Calculations on CsBaTeF [#129] with r²SCAN yield a shear modulus (VRH average) of 11.49 GPa, an E_Hill of 29.98 GPa, an elastic stiffness constant C11 of 37.80 GPa, an elastic stiffness constant C12 of 17.23 GPa, an elastic stiffness constant C13 of 18.64 GPa and an elastic stiffness constant C33 of 47.20 GPa.
With EV93, we obtain for a sheet of SbSeCl [P21/m] (2 layers) a m_e* of 0.30 m₀.
With GGA-PBEsol, we obtain for substitutional Ti on the Ta site (TiTa) in TaRhSi [#62] (1 in 8) (remark: doubtful: the average over energy may be far from the value at the Fermi level itself, and can even change the other way) a density of states N(E) averaged over approximately E_F ± 0.4 eV of 0.416 states/eV per atom.
Calculations on the Mg3Y3PtSi2(10-10) surface [#189] (18.6 Å film) with HSE yield a workfunction of 2.9 eV.
Calculations on a neutral vacancy on the La sublattice (VLa) in La2AsSb [#194] (32-atom cell) with GGA-PBEsol yield a density of states N(E) averaged over approximately E_F ± 0.4 eV of 0.435 states/eV per atom.
Calculations on a neutral vacancy on the Al sublattice (VAl) (site 1 of 3) in NbRu5NiAl5 [#119] (24-atom cell) with r²SCAN+SOC yield a density of states N(E) averaged over approximately E_F ± 0.4 eV of 0.619 states/eV per atom.
With r²SCAN, we obtain for a neutral vacancy on the Mg sublattice (VMg) (9-fold site) in BaMg5Ga2 [#71] (32-atom cell) a density of states N(E) averaged over approximately E_F ± 0.4 eV of 0.414 states/eV per atom.
With GGA-PBEsol, we obtain for substitutional S on the F site (SF) (3-fold site) in Na2ThF6 [#150] (1 in 18) a cell spin magnetic moment of 1 μ_B and a highest spin magnetic moment among all atomic sites of 0.683 μ_B.
With r²SCAN, we obtain for the KGaH2(001) surface [#63] (9.0 Å film) a film thickness (nucleus to nucleus) of 7.058 Å and a smallest interatomic separation of 1.625 Å.
Calculations on a neutral vacancy on the Cu sublattice (VCu) in FeCuBi2O6 [#146] (40-atom cell, from the pure elements) with r²SCAN (remark: not the ground state; doubtful) yield an E_f of 2.1 eV.
With r²SCAN+D3(BJ)+SOC, we obtain for a neutral vacancy on the Nb sublattice (VNb) (site 3 of 3) in TiNb5C3 [#146] (36-atom cell, from the pure elements) (remark: doubtful: it includes the strain energy of another functional's geometry) an E_f of 5.4 eV.
Calculations on substitutional Co on the Si site (CoSi) in triiron silicide [#225] (1 in 8) with GGA-PBEsol yield a density of states N(E) averaged over approximately E_F ± 0.4 eV of 0.929 states/eV per atom, a spin polarization ratio near the Fermi energy of 7.82 %, a cell spin magnetic moment of 42.93 μ_B and a highest spin magnetic moment among all atomic sites of 2.477 μ_B.
Calculations on a neutral vacancy on the Nb sublattice (VNb) in NbW2Mo5 [#139] (32-atom cell, from the pure elements) with HSE (remark: doubtful: it includes the strain energy of another functional's geometry) yield an E_f of 5.0 eV.
With GGA-PBEsol, we obtain for Mg3In [#194] a density of states N(E) averaged over approximately E_F ± 0.4 eV of 0.409 states/eV per atom.
With GGA-PBEsol, we obtain for the SiSn(11-20) surface [#186] (4.2 Å film, hydrogen-capped) a calculated band-gap energy of 2.6 eV.
With r²SCAN, we obtain for the CrIr2(001) surface [#63] (4.2 Å film) a mean nearest-neighbor separation of 2.471 Å, a film thickness (nucleus to nucleus) of 2.126 Å and a smallest interatomic separation of 2.462 Å.
Calculations on BeGeP2 [#43] with r²SCAN yield a median ħω of optical transitions of 5.009 eV.
Calculations on the Sc6Ir5Pt(010) surface [#65] (13.3 Å film) with GGA-PBEsol yield a density of states N(E) averaged over approximately E_F ± 0.2 eV of 0.647 states/eV per atom.
Calculations on the FeCoAl2(110) surface [#225] (4.0 Å film) with HSE yield a magnetic moment per atom of 1.0 μ_B/atom.
Calculations on substitutional Ga on the Cd site (GaCd) (site 1 of 3) in Cd4S3Se [#31] (1 in 16) with HSE yield a calculated widest gap in the density of states around E_F of 1.842 eV and a calculated energy of the lowest unoccupied state relative to the highest occupied state of 0.000 eV.
Calculations on Al substituting for Ge in NiIn2GeO6 [R3] (1 in 4) with GGA-PBEsol yield a substitution energy E_sub of -2.5 eV.
With GGA-PBEsol, we obtain for substitutional Cl on the O site (ClO) (next to 1 Cu and 2 Mo) in copper molybdate-III (12.5% Cl) (remark: not the ground state) a density of states N(E) averaged over approximately E_F ± 0.4 eV of 0.335 states/eV per atom, a spin polarization ratio near the Fermi energy of -55.29 %, a cell spin magnetic moment of 1 μ_B and a highest spin magnetic moment among all atomic sites of 0.411 μ_B.
With GGA-PBEsol, we obtain for KMg3CdP3 [#25] a calculated band-gap energy of 1.0 eV.
Calculations on In4AlN3P2 [R3m] with r²SCAN yield a density of states N(E) averaged over approximately E_F ± 0.2 eV of 0.063 states/eV per atom.
Calculations on Ni3AgAl4 [P4/mmm] with GAM yield a density of states N(E) averaged over approximately E_F ± 0.4 eV of 0.362 states/eV per atom.
With LDA, we obtain for substitutional Fe on the Ga site (FeGa) (site 3 of 3) in Ga3Al4N7 [#8] (1 in 6) a calculated widest gap in the density of states around E_F of 0.755 eV and a calculated energy of the lowest unoccupied state relative to the highest occupied state of 0.755 eV.
Calculations on ScAuAl [P-62c] with HSE yield a mean atomic volume of 18 Å3/atom.
Calculations on Pd8Ge [#139] with vdW-DF2 yield a density of states N(E) averaged over approximately E_F ± 0.4 eV of 1.069 states/eV per atom.
Calculations on the (001) surface of NbNiB2 [Pnma] (12.2 Å film) with HSE yield a density of states N(E) averaged over approximately E_F ± 0.2 eV of 0.365 states/eV per atom.
With EAM (force field), we obtain for the Fe3Ni5(11-20) surface [#160] (6.2 Å film) a surface energy per unit area of 1.9 J/m².
With LDA, we obtain for Ag2GaAl4 [R-3m] (remark: doubtful: it includes the strain energy of another functional's geometry) a formation energy per atom of 0.0 eV atom⁻¹.
With r²SCAN+SOC, we obtain for the La4InTe3(100) surface [#139] (6.4 Å film) a calculated band-gap energy of 0.0 eV.